Simulation summary

cubic intermetallic GdMgZn2 (Fm-3m)
functional: DFT-r2SCAN
bare Drude plasma energy: 4.67 eV
lowest plasmon excitation energy: 12.93 eV
solar-weighted absorptance of an optically thick sample: 42 %
T_lum (film thickness 10 nm): 24 %
average interband contribution to Im(ε) in the 800–2500 nm range: 23

La2Ni3OsSi4 (P-4m2)
functional: DFT-r2SCAN
bare Drude plasma energy: 3.57 eV
lowest principal unscreened plasma frequency: 1.60 eV
lowest plasmon excitation energy: 15.89 eV
solar-weighted absorptance of an optically thick sample: 46 %
T_lum (film thickness 10 nm): 26 %
spectral extent of optical hyperbolicity: 0.00 eV